According to r2SCAN, orthorhombic ZnGeN2 (space group Pna2_1, no. 33) has an ion-clamped dielectric constant (r²SCAN) of 5.52.
At the r2SCAN level, CuTa3O8 (space group P2_1/c, no. 14) shows an ion-clamped dielectric constant (r²SCAN) of 6.71.
At the r2SCAN level, β-Li2SnO3 shows an ion-clamped dielectric constant (r²SCAN) of 3.41.
According to r2SCAN, CuCd2GaTe4 (space group I-4, no. 82) has an ion-clamped dielectric constant (r²SCAN) of 9.39.
At the r2SCAN level, Sr2Zn2As3 (space group C2/m, no. 12) shows an ion-clamped dielectric constant (r²SCAN) of 11.14.
According to r2SCAN, BaErCuS3 (space group Cmcm) has an ion-clamped dielectric constant (r²SCAN) of 6.06.
At the r2SCAN level, Ag3CuGa20S32 (space group I-42m, no. 121) shows an ion-clamped dielectric constant (r²SCAN) of 5.70.
According to r2SCAN, Na2Sn(SeO4)2 (space group R-3m) has an ion-clamped dielectric constant (r²SCAN) of 3.34.